First-principles data

crystal	space group	theory	bandgap calculated with spin–orbit coupling (SOC) [eV]
CaLaTeSe	R3m	r²SCAN+rVV10	0.00
BiSb2As	#160	DFT-HSE06	0.00